First-principles data

Calculations on BaSrZn2Sn2 (P-3m1) with MACE-MPA-0 (machine-learned potential) yield a lowest optical phonon frequency at Γ (imaginary shown as negative) of 49.60 cm⁻¹.
With GGA-PBEsol, we obtain for ClCsGeO₆ (P312, No. 149) a lowest optical phonon frequency at Γ (imaginary shown as negative) of 56.07 cm⁻¹, an average ε_∞ of 3.401 and a zero-frequency electronic refractive index (directional average) of 1.844.
Calculations on intermetallic Ni₃CdAl₂ (P4/mmm, No. 123) with PET-OMat-S (machine-learned potential) yield a lowest optical phonon frequency at Γ (imaginary shown as negative) of 95.93 cm⁻¹.
Calculations on HgPbZn2Te4 (C2/m) with PET-OMAD-S (machine-learned potential) yield a lowest optical phonon frequency at Γ (imaginary shown as negative) of 34.76 cm⁻¹.
With SevenNet-l3i5+D3(BJ) (machine-learned potential), we obtain for AuH₂RbS₂ (Pm, No. 6) (remark: doubtful: it relaxed to a cell whose proportions differ from the given one's by over 8%) a lowest optical phonon frequency at Γ (imaginary shown as negative) of 36.69 cm⁻¹.
With MACE-MPA-0 (machine-learned potential), we obtain for GdHS (P-6m2, No. 187) a lowest optical phonon frequency at Γ (imaginary shown as negative) of 201.9 cm⁻¹.
Calculations on Y₂ScAlN₄ (yttrium scandium aluminum nitride) (Pmmm, No. 47) with PET-MAD-S 1.6 (machine-learned potential) yield a lowest optical phonon frequency at Γ (imaginary shown as negative) of -311.2 cm⁻¹.
With PET-OMat-S (machine-learned potential), we obtain for S₃SeTe₄Zn₈ (C2, No. 5) a lowest optical phonon frequency at Γ (imaginary shown as negative) of 46.09 cm⁻¹.
Calculations on intermetallic La₃RuPb (Pm-3m, No. 221) with GGA-PBEsol yield a lowest optical phonon frequency at Γ (imaginary shown as negative) of 31.67 cm⁻¹.
With SevenNet-l3i5 (machine-learned potential), we obtain for CsKO₂ (cesium potassium oxide) (C2/c, No. 15) a lowest optical phonon frequency at Γ (imaginary shown as negative) of 45.77 cm⁻¹.
With PET-OMat-S (machine-learned potential), we obtain for Ge₅S₅SeSn (Pm, No. 6) a lowest optical phonon frequency at Γ (imaginary shown as negative) of 52.64 cm⁻¹.
With PET-MAD-S 1.6 (machine-learned potential), we obtain for Hf2Ga3 (P-1) a lowest optical phonon frequency at Γ (imaginary shown as negative) of 47.12 cm⁻¹.